When Fe$_{7}$Co (Im$\bar{3}$m) is calculated with SevenNet-0 (machine-learned potential) (remark: without LO-TO splitting), the highest phonon wavenumber at q = 0 (without LO–TO splitting) is 307 cm^-1.